{"formula": "tetragonal Ag3 In1 La2 Zn4", "sg": "P-4m2, No. 115", "case": "neutral antisite lanthanum on the silver sublattice (4-fold site), 30-atom supercell", "xc": "DFT-r2SCAN", "mean radial shift ⟨Δr⟩ of the defect's first neighbours (negative if inward) [Å]": 0.280, "greatest distance moved by any host atom [Å]": 0.280}
{"formula": "VZnGa2", "case": "(100) film, about 9 Å thick, with Mo for the outermost V", "xc": "DFT-PBEsol", "net magnetization [μ_B/atom]": 0.01}
{"formula": "orthorhombic Cs4 Li2 Na2 Se1 Te3", "sg": "Fmm2, No. 42", "xc": "PET-OMat-S+D3(BJ) (machine-learned potential)", "isotropic shear modulus μ (Hill approximation) [GPa]": 8.45, "E_Hill [GPa]": 21.83, "highest Gamma-point phonon wavenumber of the calculated cell [cm-1]": 261.1, "mixing enthalpy with respect to P-4m2 Cs₂NaLiTe₂ and P-4m2 Cs₂NaLiSe₂ [meV atom⁻¹]": 6.898, "Poisson's ratio νH in the Hill approximation": 0.292, "aggregate compressional wave velocity VP [km/s]": 2.635}
{"formula": "MnHgTe2", "sg": "R-3m", "case": "(11-20) surface, 7.6 Å film", "xc": "HSEsol", "calculated energy band gap [eV]": 0.00}
{"formula": "cubic P1 Pd1 Ru1", "sg": "F-43m, No. 216", "case": "(110) surface, film 7.8 angstroms in thickness", "xc": "DFT-HSE06", "calculated energy band gap [eV]": 0.00}
{"formula": "trigonal Al2 Cu1 Hf2 Ni3", "sg": "P3m1, No. 156", "case": "(11-20) surface, film 10.2 angstroms in thickness", "xc": "r²SCAN+rVV10", "E_vac − EF [eV]": 4.56}
{"formula": "rhombohedral Mn₅Al₈", "xc": "PBEsol+DMFT", "maximum dynamically screened moment of a d shell in the paramagnetic state [μ_B]": 2.317, "maximum instantaneous local moment of a d shell [μ_B]": 2.852}
{"formula": "Pt2PdAl", "sg": "P4/mbm", "case": "Hg substituting for Al, 1 in 8", "xc": "r²SCAN+SOC", "substitutional energy [eV]": 2.72}
{"formula": "tetragonal Cu4 Ni1 Pd1", "sg": "P4/mmm, No. 123", "xc": "PET-OMat-S (machine-learned potential)", "B0 [GPa]": 158}
{"formula": "cubic Mg1 Pd1 Pt1 Ti1", "sg": "F-43m, No. 216", "case": "neutral antisite platinum on the palladium sublattice, vs. pure elements, 32 atoms/cell", "xc": "rev-vdW-DF2", "remark": "doubtful: it includes the strain energy of another functional's geometry", "energy of formation [eV]": -0.43}
{"formula": "Pb5SSe2Te2", "sg": "C2/m", "xc": "DFT-r2SCAN", "remark": "doubtful: a label or description may not fit the structure that was computed", "unit-cell parameter a [Å]": 7.690, "b lattice parameter [Å]": 4.440, "length of lattice vector c [Å]": 18.29, "lattice angle β of the conventional cell [degrees]": 98.06}
{"formula": "tetragonal As4 W5", "sg": "I4/m, No. 87", "case": "(110) surface, film 13.6 angstroms in thickness", "xc": "DFT-r2SCAN", "DOS near EF (about ±0.2 eV) [states/eV per atom]": 0.523}